{"formula": "Au5InGe", "sg": "P4/mmm", "case": "neutral missing indium atom, 28-atom host supercell", "xc": "GAM", "density of states N(E) averaged over approximately EF ± 0.4 eV [states/eV per atom]": 0.341}
{"formula": "HfB2", "sg": "P-3m1", "case": "S substituting for B, 1 in 36", "xc": "MN15-L", "density of states N(E) averaged over approximately EF ± 0.4 eV [states/eV per atom]": 0.167}
{"formula": "W2Mo13", "sg": "P-1", "xc": "HISS", "density of states N(E) averaged over approximately EF ± 0.4 eV [states/eV per atom]": 0.401}
{"formula": "SrAuSi", "sg": "P-6m2", "case": "tin dopant on a silicon site, sublattice concentration 1/8", "xc": "DFT (PBEsol)", "density of states N(E) averaged over approximately EF ± 0.4 eV [states/eV per atom]": 0.552}
{"formula": "SnGeIn4Se8", "sg": "R3m", "case": "neutral antisite indium on the selenium sublattice (next to 1 Ge and 3 In), 28-atom host supercell", "xc": "hybrid DFT (HSE06)", "density of states N(E) averaged over approximately EF ± 0.4 eV [states/eV per atom]": 0.162}
{"formula": "NbS (niobium monosulfide)", "sg": "P-6m2", "case": "selenium dopant on a sulfur site, 12.5% Se-doped", "xc": "vdW-DF-cx", "remark": "doubtful: the cells may differ in a second way, such as a distortion that only some of them made, so their differences needn't come from the stated change", "density of states N(E) averaged over approximately EF ± 0.4 eV [states/eV per atom]": 0.577}
{"formula": "Y2AgSn", "sg": "P4/mmm", "case": "platinum dopant on a silver site, 25% Pt-doped", "xc": "DFT (PBEsol)", "density of states N(E) averaged over approximately EF ± 0.4 eV [states/eV per atom]": 0.724}
{"formula": "CuZn15", "sg": "P-6m2", "case": "tin dopant on a zinc site (site 1 of 5), sublattice concentration 1/45", "xc": "DFT (PBEsol)", "density of states N(E) averaged over approximately EF ± 0.4 eV [states/eV per atom]": 0.217}
{"formula": "MnSn2SbO8", "sg": "Cmmm", "case": "gallium dopant on a tin site, sublattice concentration 1/4", "xc": "DFT (PBEsol)", "density of states N(E) averaged over approximately EF ± 0.4 eV [states/eV per atom]": 0.125, "spin polarisation near the Fermi level [%]": -68.38, "net spin magnetisation per cell [μ_B]": 5.056, "maximum spin magnetic moment on a single atom [μ_B]": 2.232}
{"formula": "FeRhPdZn", "sg": "F-43m", "xc": "DFT (r2SCAN)", "density of states N(E) averaged over approximately EF ± 0.4 eV [states/eV per atom]": 0.564, "spin polarisation near the Fermi level [%]": -62.33, "maximum spin magnetic moment on a single atom [μ_B]": 3.443}
{"formula": "YHfGe", "sg": "P4/nmm", "case": "titanium dopant on a hafnium site, sublattice concentration 1/8", "xc": "hybrid DFT (HSE06)", "density of states N(E) averaged over approximately EF ± 0.4 eV [states/eV per atom]": 0.575}
{"formula": "Mn22AuC6", "sg": "R3m", "xc": "AM05", "remark": "doubtful", "density of states N(E) averaged over approximately EF ± 0.4 eV [states/eV per atom]": 1.067, "spin polarisation near the Fermi level [%]": 3.59, "maximum spin magnetic moment on a single atom [μ_B]": 2.034}
{"formula": "Zr2AgAl", "sg": "P4/mmm", "xc": "HISS", "density of states N(E) averaged over approximately EF ± 0.4 eV [states/eV per atom]": 0.639}
{"formula": "Sc4SeS2", "sg": "R-3m", "case": "neutral missing sulfur atom, 28-atom host supercell", "xc": "DFT (r2SCAN)", "density of states N(E) averaged over approximately EF ± 0.4 eV [states/eV per atom]": 0.647}
{"formula": "Nb3Ru", "sg": "Pm-3n", "case": "tantalum dopant on a niobium site, sublattice concentration 1/24", "xc": "optB88-vdW", "density of states N(E) averaged over approximately EF ± 0.4 eV [states/eV per atom]": 0.804}
{"formula": "V3S4", "sg": "P63/m", "case": "N substituting for S (4-fold site), 1 in 16", "xc": "DFT (PBEsol)", "density of states N(E) averaged over approximately EF ± 0.4 eV [states/eV per atom]": 0.592}
{"formula": "ordered Ta0.25Nb0.75Al3", "sg": "P2/m", "case": "nickel dopant on an aluminum site (site 1 of 6), sublattice concentration 1/24", "xc": "hybrid DFT (HSE06)", "density of states N(E) averaged over approximately EF ± 0.4 eV [states/eV per atom]": 0.220, "spin polarisation near the Fermi level [%]": -3.00, "net spin magnetisation per cell [μ_B]": 1.142, "maximum spin magnetic moment on a single atom [μ_B]": 0.943}
{"formula": "W2Mo5C7", "sg": "P-6m2", "xc": "MGGAC", "density of states N(E) averaged over approximately EF ± 0.4 eV [states/eV per atom]": 0.183}
{"formula": "Pd8Au2Te", "sg": "C2/m", "xc": "BLYP", "density of states N(E) averaged over approximately EF ± 0.4 eV [states/eV per atom]": 0.848}
{"formula": "Nb2CN", "sg": "Cmc21", "case": "neutral missing niobium atom, 32-atom host supercell", "xc": "DFT (r2SCAN)", "density of states N(E) averaged over approximately EF ± 0.4 eV [states/eV per atom]": 0.443}
{"formula": "Ba2MgAg3Sn4", "sg": "P-4m2", "case": "neutral missing silver atom (5-fold site), 30-atom host supercell", "xc": "SG4", "density of states N(E) averaged over approximately EF ± 0.4 eV [states/eV per atom]": 0.479}
{"formula": "TiPtNiZn", "sg": "I-4m2", "case": "neutral Pt vacancy, 32-atom cell", "xc": "DFT (PBEsol)", "remark": "doubtful: the average over energy may be far from the value at the Fermi level itself, and can even change the other way", "density of states N(E) averaged over approximately EF ± 0.4 eV [states/eV per atom]": 0.571}
{"formula": "HfMoCr4", "sg": "F-43m", "case": "Zr substituting for Hf, 1 in 4", "xc": "HISS", "density of states N(E) averaged over approximately EF ± 0.4 eV [states/eV per atom]": 0.529}
{"formula": "ZrIr2Pt", "sg": "P4/mmm", "case": "neutral missing iridium atom, 32-atom host supercell", "xc": "hybrid DFT (HSE06)", "density of states N(E) averaged over approximately EF ± 0.4 eV [states/eV per atom]": 0.402}